DFT results

With r2SCAN, we obtain for interstitial O in amorphous In-Ga-Zn-O with an In:Ga:Zn atomic ratio of 3:1:1 (charge 0, as a peroxide ion, with O bonded to In at 2.19 Å, In at 2.25 Å, and O bonded to Zn at 2.05 Å, In at 2.23 Å) (remark: a learned potential made the glass) an O–O bond length of 1.491 angstrom, a highest defect-mode frequency in the harmonic, fixed-host approximation of 872 cm^-1 and a mean atoms-in-molecules (AIM) charge of that oxygen of -0.72 e.
With r2SCAN, we obtain for interstitial O in amorphous In-Zn oxide (In:Zn = 1:3) (charge 0, as a peroxide ion, with O bonded to Zn at 2.07 Å, In at 2.28 Å, In at 2.41 Å, and O bonded to Zn at 2.05 Å, Zn at 2.10 Å, In at 2.22 Å) (remark: a learned potential made the glass) an O–O bond length of 1.510 angstrom, a highest defect-mode frequency in the harmonic, fixed-host approximation of 827 cm^-1 and a mean atoms-in-molecules (AIM) charge of that oxygen of -0.71 e.
With r2SCAN, we obtain for self-trapped holes (a peroxide at charge +2) in amorphous Ga-Zn oxide (Ga:Zn = 1:1) (charge +2, as a peroxide ion, with O bonded to Zn at 2.00 Å, Zn at 2.07 Å, and O bonded to Zn at 1.94 Å, Zn at 1.95 Å) (remark: a learned potential made the glass; the holes would rather be in the valence band) an O–O bond length of 1.503 angstrom, a highest defect-mode frequency in the harmonic, fixed-host approximation of 836 cm^-1 and a mean atoms-in-molecules (AIM) charge of that oxygen of -0.70 e.
With r2SCAN, we obtain for a molecule of O₂ occupying an interstice in an amorphous oxide of In and Ga in the atomic ratio 2:1 (charge 0, as a triplet O2 molecule, with O bonded to In at 2.46 Å, and O bonded to no metal) (remark: a learned potential made the glass) an O–O bond length of 1.216 angstrom, a highest defect-mode frequency in the harmonic, fixed-host approximation of 1496 cm^-1 and a mean atoms-in-molecules (AIM) charge of that oxygen of -0.11 e.
Calculations on interstitial O in amorphous In-Ga oxide (In:Ga = 3:1) (charge 0, as a peroxide ion, with O bonded to Ga at 2.04 Å, In at 2.14 Å, and O bonded to In at 2.16 Å, In at 2.32 Å, In at 2.40 Å) with r2SCAN (remark: a learned potential made the glass) yield an O–O bond length of 1.457 angstrom, a highest defect-mode frequency in the harmonic, fixed-host approximation of 937 cm^-1 and a mean atoms-in-molecules (AIM) charge of that oxygen of -0.71 e.
With r2SCAN, we obtain for interstitial O in amorphous InGaZnO4 (charge 0, as a peroxide ion, with O bonded to Ga at 2.00 Å, Zn at 2.28 Å, and O bonded to Ga at 1.93 Å, Zn at 2.14 Å, In at 2.43 Å) (remark: a learned potential made the glass) an O–O bond length of 1.498 angstrom, a highest defect-mode frequency in the harmonic, fixed-host approximation of 862 cm^-1 and a mean atoms-in-molecules (AIM) charge of that oxygen of -0.74 e.
Calculations on an interstitial O2 molecule in amorphous In-Ga oxide (In:Ga = 1:2) (charge -1, as a superoxide ion, with O bonded to In at 2.49 Å, and O bonded to Ga at 2.02 Å) with r2SCAN (remark: a learned potential made the glass) yield an O–O bond length of 1.317 angstrom, a highest defect-mode frequency in the harmonic, fixed-host approximation of 1195 cm^-1 and a mean atoms-in-molecules (AIM) charge of that oxygen of -0.39 e.
Calculations on interstitial O₂ in a-In₂O₃ (charge -2, as a peroxide ion, with O bonded to In at 2.16 Å, In at 2.22 Å, In at 2.62 Å, and O bonded to In at 2.20 Å, In at 2.23 Å) with r2SCAN (remark: a learned potential made the glass) yield an O–O bond length of 1.472 angstrom, a highest defect-mode frequency in the harmonic, fixed-host approximation of 864 cm^-1 and a mean atoms-in-molecules (AIM) charge of that oxygen of -0.70 e.
Calculations on interstitial O₂ in a-Ga₂O₃ (charge -1, as a superoxide ion, with O bonded to Ga at 2.08 Å, Ga at 2.24 Å, and O bonded to Ga at 2.14 Å) with r2SCAN (remark: a learned potential made the glass) yield an O–O bond length of 1.325 angstrom, a highest defect-mode frequency in the harmonic, fixed-host approximation of 1167 cm^-1 and a mean atoms-in-molecules (AIM) charge of that oxygen of -0.42 e.
With r2SCAN, we obtain for an interstitial O2 molecule in amorphous Ga-Zn oxide (Ga:Zn = 5:1) (charge -2, as a peroxide ion, with O bonded to Ga at 1.93 Å, Ga at 2.02 Å, and O bonded to Ga at 1.97 Å, Ga at 2.09 Å) (remark: a learned potential made the glass) an O–O bond length of 1.437 angstrom, a highest defect-mode frequency in the harmonic, fixed-host approximation of 984 cm^-1 and a mean atoms-in-molecules (AIM) charge of that oxygen of -0.71 e.
Calculations on an interstitial O₂ molecule in amorphous In-Ga-Zn oxide (In:Ga:Zn = 5:1:6) (charge -1, as a superoxide ion, with O bonded to Zn at 2.19 Å, In at 2.59 Å, and O bonded to Zn at 2.05 Å) with r2SCAN (remark: a learned potential made the glass) yield an O–O bond length of 1.326 angstrom, a highest defect-mode frequency in the harmonic, fixed-host approximation of 1178 cm^-1 and a mean atoms-in-molecules (AIM) charge of that oxygen of -0.40 e.
With r2SCAN, we obtain for interstitial O in amorphous In-Ga-Zn-O with an In:Ga:Zn atomic ratio of 2:3:1 (charge 0, as a peroxide ion, with O bonded to In at 2.12 Å, In at 2.19 Å, and O bonded to Ga at 2.00 Å, Ga at 2.03 Å) (remark: a learned potential made the glass) an O–O bond length of 1.465 angstrom, a highest defect-mode frequency in the harmonic, fixed-host approximation of 921 cm^-1 and a mean atoms-in-molecules (AIM) charge of that oxygen of -0.70 e.